| Compound | Symmetry | Method | Result |
|---|---|---|---|
| MgHgSe2 | P-4m2 | RPBE | calculated VBM–CBM gap 0.68 eV |
| Nb4AlN5 | R-3m | DFT (LDA) | average DOS within approximately ±0.2 eV of the Fermi level 0.387 states/eV per atom |